Calculated properties

Calculations on ScTiInAl (I4/mmm) (on the lattice of ZrScInAl) with WC yield a magnetic moment of 0.36 Bohr magnetons per atom. With r2SCAN-L, we obtain for tetragonal HfTaSi (P4/nmm, #129) a theoretical electronic band gap of 0.00 eV. Calculations on rhombohedral HgZrF6 (R-3, #148) with HSE06 yield a theoretical electronic band gap of 5.98 eV. With HSE12, we obtain for tetragonal RhPt (P4/nmm, #129) a density of states within about 0.2 eV of the Fermi energy of 0.829 states/eV per atom and an average electron speed at the Fermi level of 5.698 10⁵ m/s. Calculations on trigonal SrLaIr2P2 (P-3m1, #164) with SCAN yield a density of states within about 0.2 eV of the Fermi energy of 0.736 states/eV per atom. Calculations on triclinic Sr2TlInBr2Cl4 (P1, #1) with LDA (remark: doubtful: it includes the strain energy of another functional's geometry) yield an E_f of -1.88 eV atom⁻¹. With RS-DDH, we obtain for tetragonal Sr2GeO4 (I4/mmm, #139) (biaxially strained by +2% in the (001) plane, cell otherwise fixed) a theoretical electronic band gap of 5.11 eV. Calculations on rhombohedral LaCo4Al3 (R-3m, #166) (constrained to the LaPt4Al3 lattice) with HSE06 yield a density of states within about 0.2 eV of the Fermi energy of 0.827 states/eV per atom. Calculations on Y2LuAlS6 (R3) with PBEsol yield a softest optical mode frequency at q = 0 (negative if unstable) of 83.30 cm-1, a relative permittivity εr (electronic contribution, averaged over directions) of 6.954, a long-wavelength refractive index n∞ averaged over polarisation directions of 2.637 and a birefringence Δn (ne − no) of -0.013. With HSE06, we obtain for hexagonal Mo2Co3Ni (P-6m2, #187) (remark: doubtful; without LO-TO splitting) a top zone-centre optical mode of 420 cm-1. Calculations on trigonal BaBeAsH (P3m1, #156) with HSE06 yield a theoretical min. direct gap of 2.807 eV and a directionally averaged hole effective mass (harmonic mean) of 0.824 m_0. Calculations on cubic RuNiZnGa (F-43m, #216) with PET-OMat-S (machine-learned potential) yield a softest optical mode frequency at q = 0 (negative if unstable) of 174.7 cm-1.